| compound | symmetry | case | functional | remark | result |
|---|---|---|---|---|---|
| (110) Cu2HgSiSe2Te2 surface | Fmm2, no. 42 | 11.8 Å slab | DFT (LDA) | - | density of states within about 0.2 eV of the Fermi level 0.624 states/eV per atom |
| Y2NiZn | - | (110) film, about 10 Å thick, with Cu for the outermost Y | hybrid DFT (HSE06) | - | density of states within about 0.2 eV of the Fermi level 0.358 states/eV per atom |
| (100) Y2ScTe2 surface | P4/mbm, no. 127 | 12.0 Å slab | HSE12s | - | density of states within about 0.2 eV of the Fermi level 0.811 states/eV per atom |
| (100) NdCo2B2 surface | I4/mmm, no. 139 | 3.5 Å slab | PBEsol+SOC | - | density of states within about 0.2 eV of the Fermi level 1.781 states/eV per atom; largest spin moment on one atom 2.991 μB; largest orbital moment on one atom, in size 2.102 μB |
| Ir3Se2Te4 | C2/m | - | hybrid DFT (HSE06) | - | density of states within about 0.2 eV of the Fermi level 0.136 states/eV per atom |
| Hf3Si2 | P4/mbm, no. 127 | - | DFT-PBEsol | - | density of states within about 0.2 eV of the Fermi level 0.689 states/eV per atom |
| RuCrP2 | Pmc21 | - | hybrid DFT (HSE06) | - | density of states within about 0.2 eV of the Fermi level 0.390 states/eV per atom |
| hexagonal close-packed Ti | - | - | DFT-PBEsol | - | density of states within about 0.2 eV of the Fermi level 1.128 states/eV per atom; mean Fermi velocity 2.705 10⁵ m/s |
| HfGe | - | (001) film, about 10 Å thick, with Ni for the outermost Ge | DFT (r2SCAN) | - | density of states within about 0.2 eV of the Fermi level 0.691 states/eV per atom |
| (110) TaFe4Al3 surface | P4/mmm, no. 123 | 6.2 Å slab | hybrid DFT (HSE06) | - | density of states within about 0.2 eV of the Fermi level 0.230 states/eV per atom; spin polarisation near the Fermi level 27.33 %; largest spin moment on one atom 2.936 μB |
| (010) VHf3NbC5 surface | Imm2, no. 44 | 4.5 Å slab | DFT (r2SCAN) | doubtful | density of states within about 0.2 eV of the Fermi level 0.416 states/eV per atom |
| Nb5Ru6Pd | Immm | (001) surface, 12.7 Å film | HSEsol | - | density of states within about 0.2 eV of the Fermi level 0.540 states/eV per atom |
| SrCaAuAl | Amm2 | - | r2SCAN+D3(BJ)+SOC | - | density of states within about 0.2 eV of the Fermi level 0.766 states/eV per atom; mean Fermi velocity 4.173 10⁵ m/s |
| Ni3Sn | P63/mmc | (10-10) surface, 9.1 Å film | WC | - | density of states within about 0.2 eV of the Fermi level 1.066 states/eV per atom |
| (001) Ti6CoCu5 surface | C2/m, no. 12 | 18.9 Å slab | DFT-PBEsol | - | density of states within about 0.2 eV of the Fermi level 1.226 states/eV per atom; spin polarisation near the Fermi level 4.11 %; largest spin moment on one atom 0.473 μB |
| (010) TiAu9 surface | C2/m, no. 12 | 6.0 Å slab | HSEsol | - | density of states within about 0.2 eV of the Fermi level 0.356 states/eV per atom |